Computed values

Calculations on the reaction C2H5O* + H2 → EtOH + H* at a full inhibitor layer of ethanol (bound by EtOH + OH* → C2H5O* + H2O; 5.9 per nm²) on amorphous HfO2 with 6.7 OH per 100 Å² of surface (10 Pa gas pressure, 1.19 nm² cell) with transition-state theory on rev-vdW-DF2//r2SCAN+rVV10 (remark: r2SCAN+rVV10 missed its lab check on layers' densities and losses; one patch of a glass that a learned potential made; the reference surface relaxed to a lower form) yield a log10 of the net rate per site in s⁻¹ at 150 °C, ignoring competing reactions of -11.8, a log10 of the net rate per site in s⁻¹ at 250 °C, ignoring competing reactions of -8.5, a log10 of the net rate per site in s⁻¹ at 350 °C, ignoring competing reactions of -6.6 and a log10 of the net rate per site in s⁻¹ at 450 °C, ignoring competing reactions of -5.3.
With transition-state theory on HSE06-D3(BJ)//r2SCAN+rVV10, we obtain for the reaction O-H* + SnCl4 → O-SnCl3* + HCl on dehydrated amorphous SiO2 with 1.4 free OH groups per nm² and strained, exposed Si atoms (10 Pa gas pressure, 1.45 nm² cell) (remark: r2SCAN+rVV10 missed its lab check on sticking probabilities; one patch of a glass that a learned potential made; the slab has a lower form; with estimated vibrations) a log10 of the net rate per site in s⁻¹ at 150 °C, ignoring competing reactions of -2.0, a log10 of the net rate per site in s⁻¹ at 250 °C, ignoring competing reactions of -1.6, a log10 of the net rate per site in s⁻¹ at 350 °C, ignoring competing reactions of -1.3 and a log10 of the net rate per site in s⁻¹ at 450 °C, ignoring competing reactions of -1.1.
With transition-state theory on optB88-vdW//r2SCAN+rVV10, we obtain for the reaction SiH3(nBu) → SiH2(nBu)* + H* (SiH3(nBu) = butylsilane) on Ru(0001) (clean surface) (10 Pa gas pressure, 1.01 nm² cell) (remark: r2SCAN+rVV10 missed its lab check on sticking probabilities; an upper limit; no saddle was found; other bonds change too) a log10 of the net rate per site in s⁻¹ at 150 °C, ignoring competing reactions of 4.4, a log10 of the net rate per site in s⁻¹ at 250 °C, ignoring competing reactions of 4.4, a log10 of the net rate per site in s⁻¹ at 350 °C, ignoring competing reactions of 4.4 and a log10 of the net rate per site in s⁻¹ at 450 °C, ignoring competing reactions of 4.3.
Calculations on the reaction Ru(dmbd)(CO)2* + H2 → Ru(dmbd)(CO)(H2)* + CO (with the co-reactant's H-H bond parted) on amorphous Si3N4 with 4.3 NH2 and 4.3 NH per nm², carrying the product of Ru(dmbd)(CO)3 → Ru(dmbd)(CO)2* + CO (1.16 nm² cell, gas at 10 Pa) with transition-state theory on ωB97M-V//r2SCAN+rVV10 (remark: not checked against measurements; its edge-sharing tetrahedra may be unusually reactive; one patch of a glass that a learned potential made; the ligand could probably leave far faster unaided; the slab has a lower form; with estimated vibrations) yield a log10 of the net rate per site in s⁻¹ at 150 °C, ignoring competing reactions of -19.8, a log10 of the net rate per site in s⁻¹ at 250 °C, ignoring competing reactions of -15.5, a log10 of the net rate per site in s⁻¹ at 350 °C, ignoring competing reactions of -12.6 and a log10 of the net rate per site in s⁻¹ at 450 °C, ignoring competing reactions of -10.5.
With transition-state theory on rev-vdW-DF2//r2SCAN+rVV10, we obtain for the reaction Ru(tmm)(CO)3 → C7H5O3Ru* + H* (by C-H scission; Ru(tmm)(CO)3 = tricarbonyl(trimethylenemethane)ruthenium) at a full inhibitor layer of butylphosphonic acid (bound by BuPO3H2 → PC4H10O3* + ½ H2; 5.4 per nm²) on W(110) (clean surface) (10 Pa gas pressure, 1.48 nm² cell) (remark: not checked against measurements; from a constrained structure, not a true saddle; the final products' energy is unknown; the inhibitors move aside, over an unknown barrier; with estimated vibrations) a log10 of the net rate per site in s⁻¹ at 150 °C, ignoring competing reactions of -58.8, a log10 of the net rate per site in s⁻¹ at 250 °C, ignoring competing reactions of -48.2 and a log10 of the net rate per site in s⁻¹ at 350 °C, ignoring competing reactions of -41.0.
With transition-state theory on rev-vdW-DF2//r2SCAN+rVV10, we obtain for the reaction [C5H9O2]* + MoCl5 → Cl* + [C5H9O2]MoCl4 at a full inhibitor layer of pivalic acid (bound by tBuCOOH + OH* → C5H9O2* + H2O; 3.6 per nm²), less one molecule per cell, on amorphous Al2O3 with 7.2 OH per 100 Å² of surface (10 Pa gas pressure, 1.11 nm² cell) (remark: not checked against measurements; from a constrained structure, not a true saddle; one patch of a glass that a learned potential made; the slab has a lower form; with estimated vibrations) a log10 of the net rate per site in s⁻¹ at 250 °C, ignoring competing reactions of -7.6, a log10 of the net rate per site in s⁻¹ at 400 °C, ignoring competing reactions of -6.4 and a log10 of the net rate per site in s⁻¹ at 550 °C, ignoring competing reactions of -5.7.
Calculations on the reaction Hf(NMe2)4 → C8H23HfN4* + H* (by C-H scission; Hf(NMe2)4 = tetrakis(dimethylamido)hafnium) at a full inhibitor layer of 1-hexyne (bound by BuCCH → C6H9* + ½ H2; 6.1 per nm²) on Cu(111) (clean surface) (10 Pa gas pressure, 1.48 nm² cell) with transition-state theory on r2SCAN+rVV10 (remark: not checked against measurements; a surface atom is drawn up, over an unknown barrier; from a constrained structure, not a true saddle; the final products' energy is unknown; with estimated vibrations) yield a log10 of the net rate per site in s⁻¹ at 150 °C, ignoring competing reactions of -53.3, a log10 of the net rate per site in s⁻¹ at 250 °C, ignoring competing reactions of -44.1 and a log10 of the net rate per site in s⁻¹ at 350 °C, ignoring competing reactions of -37.9.